Calculated properties

Within OFR2, gamma-Ni is found to have a density of states within about 0.4 eV of the Fermi level of 1.392 states/eV per atom, a spin polarisation near the Fermi level of -69.30 % and a largest spin moment on one atom of 0.634 μB. When it is measured, the ordered moment is 0.6 μB (fcc, for Ni, 0 K, neutron diffraction).
Pd at the Pt position (Pd(Pt)) in trigonal HfPtGe (space group P31m) (1 out of 9) was studied in GGA-PBEsol, where its density of states within about 0.4 eV of the Fermi level equals 0.405 states/eV per atom.
Within SOGGA, tetragonal La2Co3PtAs4 (space group P-4m2) is found to have a density of states within about 0.4 eV of the Fermi level of 0.576 states/eV per atom, a spin polarisation near the Fermi level of -9.48 % and a largest spin moment on one atom of 1.196 μB.
tetragonal Hf4MoWSi4 (space group P4/m) was studied in LDA, where its density of states within about 0.4 eV of the Fermi level equals 0.361 states/eV per atom.